Calculated properties

According to MVS, Rb3NaAuICl2 (Pm) (+0.75% shear strain between [100] and [010]) has a calculated band-gap energy of 2.95 eV.

According to MACE-MPA-0 (machine-learned potential), MgCa2Se3 (Immm) has a formation energy per atom of -1.74 eV per atom.